Computed values

formula & space group & system & method & remark & surface energy per unit area [J/m^2] & measured \\
\hline
NiAs2 & Fm-3m & (111) surface, 16.7 Å film & PBEsol & - & 0.73 & - \\
zinc-blende GaN & F-43m & (110) surface, 9.5 Å film & PET-OMat-S+D3(BJ) (machine-learned potential) & - & 2.14 & - \\
cubic SiS$_{2}$ & Pa$\bar{3}$ & (001) face, 11.4 Å slab & PET-OMat-S+D3(BJ) (machine-learned potential) & doubtful: the cells may differ in a second way, such as a distortion that only some of them made, so their differences needn't come from the stated change & -0.76 & - \\
B32 LiCd & - & (111) face, 11.5 Å slab & PBEsol & - & 1.24 & - \\
MoSi2-type Au$_{2}$Al & I4/mmm & (001) face, 13.1 Å slab & EAM (force field) & - & 1.40 & - \\
trigonal ordered In$_{0.5}$Ga$_{0.5}$N & P3m1 & (11$\bar{2}$0) face, 5.0 Å slab & RPBE & doubtful: it includes the strain energy of another functional's geometry & 1.21 & - \\
B20 NiSi & - & (001) face, 4.5 Å slab & PET-OMat-S (machine-learned potential) & - & 0.93 & - \\
Au4N3F3 & C2 & (100) surface, 17.9 Å film & PET-MAD-S 1.6 (machine-learned potential) & - & 0.24 & - \\
high-temperature clinoenstatite (MgSiO$_{3}$) & C2/c & (001) face, 5.0 Å slab & PET-OMat-S (machine-learned potential) & - & 1.03 & - \\
rhombohedral Y$_{3}$In$_{2}$N$_{5}$ & R$\bar{3}$m & (11$\bar{2}$0) face, 5.2 Å slab & LDA & doubtful: it includes the strain energy of another functional's geometry & 2.37 & - \\
rock-salt AgCl & Fm-3m & (110) surface, 9.6 Å film & PBEsol & - & 0.39 & - \\
sphalerite ZnSe & - & (110) face, 8.0 Å slab & PBEsol & - & 0.40 & surface energy = 0.6 J/m² ((110) face, fracture energy, fracture experiments) \\
tetragonal CaPd$_{2}$Si$_{2}$ & I4/mmm & (100) face, 4.2 Å slab & PET-OMAD-S (machine-learned potential) & - & 1.20 & - \\
tetragonal Ta$_{2}$Si & I4/mcm & (101) face, 7.9 Å slab & SevenNet-0 (machine-learned potential) & - & 2.47 & - \\
orthorhombic ordered Mg$_{0.5}$Zn$_{0.5}$O & Cmmm & (100) face, 3.9 Å slab & rigid-ion Morse (force field) & - & 3.01 & - \\
ZrTiSi2 & P21/m & (010) surface, 5.5 Å film & revPBE & doubtful: it includes the strain energy of another functional's geometry & 1.66 & - \\
wurtzite BP & - & (10$\bar{1}$0) face, 5.5 Å slab & LDA & doubtful: it includes the strain energy of another functional's geometry & 1.73 & - \\
rhombohedral CdSnP$_{2}$ & R3m & (11$\bar{2}$0) face, 8.5 Å slab & PBEsol+D3(BJ) & doubtful: it includes the strain energy of another functional's geometry & 0.76 & - \\
Zr2Ti2NbN5 & C2/m & (100) surface, 4.5 Å film & PBEsol & - & 2.87 & - \\
trigonal WAlN$_{2}$ & P3m1 & (11$\bar{2}$0) face, 8.9 Å slab & SevenNet-0 (machine-learned potential) & - & 0.97 & - \\
hexagonal MoP & P$\bar{6}$m2 & (11$\bar{2}$0) face, 8.1 Å slab & LDA & doubtful: it includes the strain energy of another functional's geometry & 2.93 & - \\
N-melilite (Y$_{2}$Si$_{3}$N$_{4}$O$_{3}$) & - & (100) face, 11.5 Å slab & PBE & - & 2.40 & - \\
ScAlO$_{3}$ perovskite & Pnma & (001) face, 5.0 Å slab & PBE & - & 1.53 & - \\
cubic YCu$_{2}$Er & Fm$\bar{3}$m & (110) face, 4.8 Å slab & PET-OMat-S (machine-learned potential) & - & 0.86 & - \\